[r2SCAN] Li2TlBiBr6 [R-3] (remark: without LO-TO splitting): top optical phonon = 238 cm-1